Y2PtSn (P21/m) / r²SCAN+rVV10 / total magnetic moment per atom 0.00 μB/atom
ReCo2 (Fd-3m) / DFT (r2SCAN) / total magnetic moment per atom 1.28 μB/atom
CeHf7O16 (P1) / DFT (r2SCAN) / total magnetic moment per atom 0.00 μB/atom
TcCuAl2 (P4/mmm) / DFT (r2SCAN) / total magnetic moment per atom 0.00 μB/atom
CoSeS (P213) / DFT (r2SCAN) / total magnetic moment per atom 0.33 μB/atom
ScAl3N4 (Amm2) / DFT (r2SCAN) / total magnetic moment per atom 0.00 μB/atom
Fe4Ti2O9 (P1) / DFT (r2SCAN) / total magnetic moment per atom 0.53 μB/atom
Cs2MoI6 (Fm-3m) / r²SCAN+rVV10 / total magnetic moment per atom 0.22 μB/atom
Y3Ni6Al2 (Im-3m) / DFT (r2SCAN) / total magnetic moment per atom 0.00 μB/atom
ZnCN2 (I-42d) / DFT (r2SCAN) / total magnetic moment per atom 0.00 μB/atom
MnV2O5 (Cmcm) / r²SCAN+U / total magnetic moment per atom 0.00 μB/atom
Y2TeS2 (Immm) / r²SCAN+rVV10 / total magnetic moment per atom 0.00 μB/atom
K3GaF6 (Fm-3m) / r²SCAN+rVV10 / total magnetic moment per atom 0.00 μB/atom
Cr5Si (Cmmm) / DFT (PBEsol) / total magnetic moment per atom 0.00 μB/atom
CaNbF6 (R-3m) / DFT (r2SCAN) (remark: the magnetic order is undecided) / total magnetic moment per atom 0.12 μB/atom
BaMn2O3 (Immm) / DFT (r2SCAN) / total magnetic moment per atom 0.00 μB/atom
BaMg2N2 (P-3m1) / r²SCAN+rVV10 / total magnetic moment per atom 0.00 μB/atom
SrNi2As4 (Fddd) / DFT (r2SCAN) / total magnetic moment per atom 0.00 μB/atom
LaNiCd (P-62m) / DFT (PBEsol) / total magnetic moment per atom 0.00 μB/atom
LuCo3B2 (P6/mmm) / DFT (r2SCAN) / total magnetic moment per atom 0.05 μB/atom
O'3-NaNiO2 / DFT (r2SCAN) (remark: the magnetic order is undecided) / total magnetic moment per atom 0.25 μB/atom
Sc3GaN (Pm-3m) / DFT (r2SCAN) / total magnetic moment per atom 0.00 μB/atom
Na6OTe2 (Fm-3m) / r²SCAN+rVV10 / total magnetic moment per atom 0.00 μB/atom
Ti3Se4 (P63/m) / DFT (r2SCAN) / total magnetic moment per atom 0.01 μB/atom